We ran r2SCAN+rVV10 on Fd-3m ZrW2(110) on P213 CoSi(110) and found that its work of separation is 4.68 J/m², its shortest distance across is 2.36 Å and its contact potential is -1.01 eV.